According to vdW-DF3-opt2, rock-salt InP [Fm-3m] has an electronic density of states near the Fermi level (within about 0.4 eV) of 0.527 states/eV per atom.
According to r²SCAN+D3(BJ)-ATM, the (010) surface of VInF3 [C2/m] (8.0 Å film) (remark: doubtful) has a WF of 3.9 eV.
According to r²SCAN+SOC, rhombohedral Al5As3Sb2 [R3m] has a calculated VBM–CBM gap of 0.9 eV.
According to r²SCAN+rVV10, the orthorhombic Mg2Cd3Se2Te3(010) surface [Imm2] (8.9 Å slab) has an E_vac − E_CBM of 3.9 eV.
At the DFT-HSE06 level, the (010) surface of PtPdTe2Se2 [P21/c] (13.0 Å film) shows a calculated VBM–CBM gap of 0.0 eV.
According to DFT-PBEsol, spinel Yb2FeS4 has a highest spin magnetic moment among all atomic sites of 3.288 μB.
According to DFT-HSE06, Ba2SrSi3O9 [R-3m] has an electron band mass of 0.41 m₀.
According to optB86b-vdW, rhombohedral Te3As4 [R-3m] (remark: doubtful) has an electronic density of states near the Fermi level (within about 0.4 eV) of 0.241 states/eV per atom.
According to DFT-r2SCAN, a germanium atom occupying an aluminum lattice site (GeAl) (site 4 of 4) in monoclinic Ga4Al4AsSb7 [Cm] (on 1 of 12 sublattice sites) has a cell parameter a of 14.30 Å, a lattice constant b of 4.336 Å, a c lattice constant of 14.91 Å, a mean dopant–neighbour distance over the 4 closest atoms of 2.662 Å and a volume change per atom of 0.524 %.
According to rev-vdW-DF2, monoclinic tantalum selenide (TaSe2) [Cm] has a calculated VBM–CBM gap of 0.0 eV. Measurements on TaSe2 (2H, P63/mmc) find a band gap of 0 eV (a metal, no gap).
According to MACE-MPA-0 (machine-learned potential), the cubic Mg-Ni-Cu compound Mg2NiCu(110) surface [Fm-3m] (8.7 Å slab) has a surface energy per unit area of 1.0 J/m^2.
At the DFT-r2SCAN level, Ta2VIr3Rh3Co3 [P-1] shows a S-wave velocity of the polycrystalline material of 3.389 km/s and a θD^el of 471.8 K.
According to BEEF-vdW, tetragonal Ti2MnIr2CoAl2 [P-4m2] (remark: doubtful) has an electronic density of states near the Fermi level (within about 0.4 eV) of 0.483 states/eV per atom, a spin polarisation near the Fermi level of 56.26 % and a highest spin magnetic moment among all atomic sites of 0.697 μB.
At the DFT-r2SCAN level, a (010)-oriented surface of orthorhombic cadmium zinc telluride (CdZn2Te3) [Imm2] (19.7 Å slab) shows a surface energy per unit area of 0.3 J/m^2.
At the DFT-HSE06 level, a neutral In interstitial in In3AlAs4 [P-4m2] (32-atom cell, from the pure elements) (remark: doubtful: it includes the strain energy of another functional's geometry) shows a defect formation enthalpy ΔHf of 3.8 eV.
According to DFT-HSE06, rhombohedral mercury aluminum tin oxide (HgAl2SnO6) [R-3] has an electron band mass of 0.34 m₀.
At the DFT-r2SCAN level, a neutral arsenic vacancy defect (VAs) (next to 6 Hf) in trigonal HfZrSbAs [P-3m1] (32-atom supercell) shows an electronic density of states near the Fermi level (within about 0.4 eV) of 0.466 states/eV per atom.
At the SOGGA level, the monoclinic Sc5AsTe5(100) surface [C2/m] (6.0 Å slab) shows an electronic density of states near the Fermi level (within about 0.2 eV) of 0.736 states/eV per atom.
According to vdW-DF-C09, the tetragonal Sr2Zn3As2O2(100) surface [I4/mmm] (6.1 Å slab) (remark: doubtful: it includes the strain energy of another functional's geometry) has a surface energy per unit area of 1.3 J/m^2.
At the PET-OMat-S (machine-learned potential) level, SrPdIn4 [Cmcm] shows an enthalpy of formation of -0.5 eV/atom.
At the HISS level, the (10-10) surface of Y3NiZn2Al3 [P-62m] (12.0 Å film) shows a WF of 3.0 eV.
According to SevenNet-0 (machine-learned potential), the cubic Mg-Pt-Ni-Al compound MgPtNiAl(110) surface [F-43m] (17.0 Å slab) has a surface energy per unit area of 1.1 J/m^2.
At the GW (G0W0 from r²SCAN) level, the rhombohedral AlBN2(11-20) surface [R3m] (8.5 Å slab) shows a calculated VBM–CBM gap of 4.5 eV.
According to DFT-HSE06, the D023 MgAg3(100) surface (4.1 Å slab) has a calculated VBM–CBM gap of 0.0 eV.
At the HSE06+D3(BJ) level, a two-dimensional (2D) nanosheet of monoclinic HfPtSe2Te2 [Cm] (3 ML) shows a calculated VBM–CBM gap of 0.3 eV.
According to DFT-r2SCAN, rhombohedral Sb3AsAg4Se8 [R-3m] has an atomic volume of 23 Å³ per atom.
According to DFT (LDA), a bromine atom occupying a sulfur lattice site (BrS) (site 1 of 2) in trigonal tin mercury sulfide (SnHgS2) [P3m1] (on 1 of 18 sublattice sites) (remark: doubtful: it includes the strain energy of another functional's geometry) has a substitution energy E_sub of -0.1 eV.
At the DFT (LDA) level, a tin atom occupying a gallium lattice site (SnGa) in monoclinic Ag2Ga2S3Te [C2] (on 1 of 8 sublattice sites) shows a calculated highest occupied to lowest unoccupied eigenvalue gap of 0.000 eV.
According to DFT-PBEsol, monoclinic calcium aluminum oxide (CaAl2O4) [P21/m] has a calculated maximum gap around the Fermi energy of 5.115 eV and a calculated highest occupied to lowest unoccupied eigenvalue gap of 5.115 eV.
According to DFT-r2SCAN, the tetragonal YPdBC(100) surface [P4/nmm] (7.4 Å slab) has a surface energy per unit area of 1.9 J/m^2.
According to DFT-HSE06, the tetragonal Ta-Co-Ni compound TaCo2Ni(100) surface [I-4m2] (5.4 Å slab) (remark: doubtful: the cells may be in different spin or electronic states, so their differences needn't come from the stated change) has a WF of 4.3 eV.
According to HSEsol, orthorhombic Au-Cu-Al compound Au6CuAl2 [Fmmm] has a calculated VBM–CBM gap of 0.0 eV.